First-principles data

At the CCSD(T) on pairs of molecules (with Hartree-Fock, MP2 and D4 for the rest) level, carbon dioxide (CO2) (P42/mnm, tetragonal) shows an E_latt from CCSD(T) of 26.9 kJ/mol.